- BiTe (Fm-3m): OFR2 mean carrier speed at the Fermi energy 11.70 10⁵ m/s
- cubic ordered Cd0.5Zn0.5 (Pm-3m): HSE06 (remark: doubtful) mean carrier speed at the Fermi energy 16.88 10⁵ m/s
- L12 Ni3Sn (Pm-3m), +2.4% uniaxial strain along [001]: LDA mean carrier speed at the Fermi energy 1.468 10⁵ m/s
- Ag2NiAu (P4/mmm): LDA mean carrier speed at the Fermi energy 4.854 10⁵ m/s
- hexagonal chromium monosulfide (CrS) (P6_3/mmc), fixed CrSe cell: MS0 (remark: doubtful) mean carrier speed at the Fermi energy 2.804 10⁵ m/s
- hexagonal N2NbZr (P-6m2), fixed HfZrN2 cell: MS-PBEl (remark: doubtful) mean carrier speed at the Fermi energy 4.105 10⁵ m/s
- ScBi (Pm-3m): PBEsol (remark: doubtful) mean carrier speed at the Fermi energy 3.023 10⁵ m/s
- TaZnGa2 (P4/mmm): LDA (remark: doubtful) mean carrier speed at the Fermi energy 6.040 10⁵ m/s